Q: What does HSE give for cubic TlPN₂ (Fd3̄m, No. 227)?
A: The computed band gap is 1.97 eV.

Q: What does r²SCAN give for rhombohedral BaIrZnIn (R3m, No. 160)?
A: The resistivity times mean free path, ρλ (in the basal plane) is 16.18 10⁻¹⁶ Ω m² and the resistivity times mean free path, ρλ (along c) is 29.70 10⁻¹⁶ Ω m².

Task: estimate the GGA-PBEsol result for tetragonal GaAl₂N₂P (I4̄m2, No. 119).
Answer: density of states within about 0.2 eV of the Fermi level 0.070 states/eV per atom, shear modulus (Hill average) 67.38 GPa, Young's modulus (Hill average) 174.5 GPa, elastic constant C11 242.5 GPa, elastic constant C12 64.69 GPa and elastic constant C13 119.1 GPa

Q: What does vdW-DF-cx give for orthorhombic YSbO₄ (Cmmm, No. 65)?
A: The hole mass (harmonic mean over directions) is 1.954 m_e.